DFT results

When trigonal TiMo3S2Te6 in P3m1 (at a pressure of 3 GPa) is calculated with hybrid DFT (HSE06), the N(E) within ~0.4 eV of EF is 0.174 states/eV per atom.
We ran DFT (r2SCAN) on trigonal TaNbW2Co8 in P3m1 (-1.5% uniaxial strain parallel to [1-100]) and found that its N(E) within ~0.4 eV of EF is 1.384 states/eV per atom, its E(ε) − E(0) is 3.537 meV/atom and its σ_uniaxial (tensile > 0) is -6.301 GPa.
We ran DFT-PBEsol on orthorhombic TaMnIr2 in Pmmm (at a pressure of 2 GPa) (remark: not the ground state) and found that its N(E) within ~0.4 eV of EF is 0.819 states/eV per atom and its maximum site-projected spin moment is 1.989 μ_B.
When MgIn7La4Pt2Li2 in P1 is calculated with hybrid DFT (HSE06), the N(E) within ~0.4 eV of EF is 0.513 states/eV per atom.
When FeCoRuGe in R3m is calculated with N12, the N(E) within ~0.4 eV of EF is 0.949 states/eV per atom, the spin polarization near the Fermi level is -53.46 % and the maximum site-projected spin moment is 2.718 μ_B.
We ran LAK on cubic NiPt3Si8 in Pm-3m and found that its N(E) within ~0.4 eV of EF is 0.237 states/eV per atom.
When trigonal NaLiAuF6 in P-31c is calculated with DFT (r2SCAN) (remark: doubtful: the average over energy may be far from the value at the Fermi level itself, and can even change the other way), the N(E) within ~0.4 eV of EF is 0.612 states/eV per atom.
When trigonal MoWAl10 in P312 is calculated with AM05, the N(E) within ~0.4 eV of EF is 0.190 states/eV per atom.
When rhombohedral LaPt5 in R3m is calculated with PBEsol+SOC, the N(E) within ~0.4 eV of EF is 0.924 states/eV per atom.
We ran DFT (r2SCAN) on tetragonal CrGaBr2F in P4/mmm (ferromagnetic configuration) and found that its N(E) within ~0.4 eV of EF is 0.151 states/eV per atom, its spin polarization near the Fermi level is 91.78 % and its maximum site-projected spin moment is 3.485 μ_B.
When TiMo3Se5Te3 in Cm (+2.25% biaxial strain in the (100) plane) is calculated with r2SCAN+D3(BJ), the N(E) within ~0.4 eV of EF is 0.386 states/eV per atom, the E(ε) − E(0) is 9.788 meV/atom and the mean in-plane stress σ∥ (positive = tensile) is 2.864 GPa.
When orthorhombic Y2TiHf3Ir6 in Immm is calculated with hybrid DFT (HSE06), the N(E) within ~0.4 eV of EF is 0.389 states/eV per atom.
When triclinic Ir4Pt6Ni2CuAu3 in P1 is calculated with DFT-PBEsol, the N(E) within ~0.4 eV of EF is 1.178 states/eV per atom.
We ran AM05 on orthorhombic Mo3RuIrPt in Amm2 and found that its N(E) within ~0.4 eV of EF is 0.792 states/eV per atom.
We ran TASK on HfTa2TiO8 in P2/m (at 5 GPa) and found that its N(E) within ~0.4 eV of EF is 0.241 states/eV per atom, its spin polarization near the Fermi level is 95.59 % and its maximum site-projected spin moment is 0.964 μ_B.
We ran hybrid DFT (HSE06) on Ta2WSi2C5 in P3m1 and found that its N(E) within ~0.4 eV of EF is 0.272 states/eV per atom.
We ran rev-vdW-DF2 on rhombohedral Hf3VTe8 in R-3m (remark: doubtful) and found that its N(E) within ~0.4 eV of EF is 0.574 states/eV per atom, its maximum site-projected spin moment is 0.000 μ_B and its spin polarization near the Fermi level is 39.48 %.
We ran rMS-RPBEl on Mo2WMn6Si3 in C2/m and found that its N(E) within ~0.4 eV of EF is 0.512 states/eV per atom.
When TaTi3Si4C8 in R3m is calculated with DFT-PBEsol, the N(E) within ~0.4 eV of EF is 0.177 states/eV per atom.
When monoclinic HfTiZr2O2 in Cm is calculated with DFT-PBEsol, the N(E) within ~0.4 eV of EF is 0.410 states/eV per atom and the energy relative to the Pm ordering with 46% unlike pairs is -3.516 meV/atom.
We ran HLE17 on Cu4AlInS6 in Cm (-1% uniaxial strain along [001]) and found that its N(E) within ~0.4 eV of EF is 0.563 states/eV per atom.
We ran DFT (r2SCAN) on orthorhombic CrIr3 in Cmcm (remark: doubtful: a missing or small moment may come from starting with too little spin, or none) and found that its N(E) within ~0.4 eV of EF is 0.846 states/eV per atom.
We ran r2SCAN+SOC on tetragonal Ta2Ir5RuGe4 in I4/mmm (ε_biax = +1.6% in the (001) plane) and found that its N(E) within ~0.4 eV of EF is 0.517 states/eV per atom.
When CuSnF6 in P-31c is calculated with DFT (r2SCAN) (remark: doubtful: the average over energy may be far from the value at the Fermi level itself, and can even change the other way), the N(E) within ~0.4 eV of EF is 0.328 states/eV per atom.
When MoTiSn2Se8 in C2/m is calculated with DFT (r2SCAN), the N(E) within ~0.4 eV of EF is 0.498 states/eV per atom.
When La3Cu4Sn4 in I-43m is calculated with DFT (LDA), the N(E) within ~0.4 eV of EF is 0.634 states/eV per atom.
We ran r2SCAN+SOC on monoclinic La2AsSe in C2/c and found that its N(E) within ~0.4 eV of EF is 0.416 states/eV per atom.
We ran DFT (LDA) on monoclinic VSn2TaTe7Se in Pm and found that its N(E) within ~0.4 eV of EF is 0.537 states/eV per atom.
We ran r2SCAN+SOC on trigonal RhSn4 in P3_121 and found that its N(E) within ~0.4 eV of EF is 0.287 states/eV per atom.
When monoclinic Li2MnZrSe4 in P2/m (antiferromagnetic order between adjacent (001) planes) is calculated with SOGGA, the N(E) within ~0.4 eV of EF is 0.215 states/eV per atom and the maximum site-projected spin moment is 4.232 μ_B.
When trigonal ZrSnSe2Te2 in P-3m1 is calculated with r2SCAN+rVV10, the N(E) within ~0.4 eV of EF is 0.209 states/eV per atom.
We ran r2SCAN+SOC on trigonal Al3B3Sb4As2 in P3m1 (ε_biax = -2.4% in the (0001) plane) and found that its N(E) within ~0.4 eV of EF is 0.135 states/eV per atom, its E(ε) − E(0) is 13.12 meV/atom and its mean in-plane stress σ∥ (positive = tensile) is -3.669 GPa.